Calculated properties

| Crystal | Symmetry | Theory | Result | observed |
|---|---|---|---|---|
| CuTe | P3m1 | r2SCAN+rVV10 | ρ_calc 6.81 g/cm³; signed distance to the hull of all other phases (positive above) 51 meV per atom; energy of cohesion 3.34 eV per atom; electronic density of states at the Fermi level N(EF) 0.68 per eV per atom | CuTe (Pmmn): cohesive energy = 578 kJ/mol (heats of formation); CuTe (orthorhombic, Pmmn): density = 7.09 g/cm³ (298 K) |
| ScZr7Al6 | P-6m2, #187 | DFT-r2SCAN | ρ_calc 5.07 g/cm³; signed distance to the hull of all other phases (positive above) 4 meV per atom; energy of cohesion 5.17 eV per atom; electronic density of states at the Fermi level N(EF) 0.49 per eV per atom | - |
| YPtSbO6 | P-31c, #163 | DFT-r2SCAN | ρ_calc 7.26 g/cm³; signed distance to the hull of all other phases (positive above) -6 meV per atom; energy of cohesion 5.23 eV per atom | - |
| Rh3Zn4 | R-3, #148 | DFT-r2SCAN | ρ_calc 10.14 g/cm³; signed distance to the hull of all other phases (positive above) -14 meV per atom; energy of cohesion 3.62 eV per atom; electronic density of states at the Fermi level N(EF) 0.37 per eV per atom | - |
| YFeB4 | Pbam | DFT-r2SCAN | ρ_calc 5.43 g/cm³; signed distance to the hull of all other phases (positive above) -21 meV per atom; energy of cohesion 6.18 eV per atom; electronic density of states at the Fermi level N(EF) 0.20 per eV per atom | - |
| LaYAl2O6 | Pmc21, #26 | DFT-r2SCAN | ρ_calc 5.92 g/cm³; signed distance to the hull of all other phases (positive above) 24 meV per atom; energy of cohesion 6.83 eV per atom | - |
| Ag2AuSb | Cmcm, #63 | DFT-r2SCAN | ρ_calc 10.72 g/cm³; signed distance to the hull of all other phases (positive above) 92 meV per atom; energy of cohesion 2.89 eV per atom; electronic density of states at the Fermi level N(EF) 0.14 per eV per atom | - |
| La2CuN3 | Immm, #71 | r2SCAN+rVV10 | ρ_calc 7.12 g/cm³; energy of cohesion 5.45 eV per atom; electronic density of states at the Fermi level N(EF) 0.481 per eV per atom | - |
| Ga3Zr8Si5Te8 | P-4m2, #115 | DFT-r2SCAN | ρ_calc 5.40 g/cm³; signed distance to the hull of all other phases (positive above) 171 meV per atom; energy of cohesion 4.70 eV per atom; electronic density of states at the Fermi level N(EF) 0.42 per eV per atom | - |
| CaScPd6 | P4/mmm, #123 | DFT-r2SCAN | ρ_calc 9.15 g/cm³; signed distance to the hull of all other phases (positive above) 25 meV per atom; energy of cohesion 4.53 eV per atom; electronic density of states at the Fermi level N(EF) 0.73 per eV per atom | - |
| NbTe2 | R-3c, #167 | r2SCAN+D4 | ρ_calc 6.68 g/cm³; signed distance to the hull of all other phases (positive above) 45 meV per atom; electronic density of states at the Fermi level N(EF) 0.51 per eV per atom | NbTe2 (C2/m): density = 7.62 g/cm³ |
| ordered Hg0.75Zn0.25Te | I-42m, #121 | r2SCAN+rVV10 | ρ_calc 7.41 g/cm³; signed distance to the hull of all other phases (positive above) 4 meV per atom; energy of cohesion 1.97 eV per atom | - |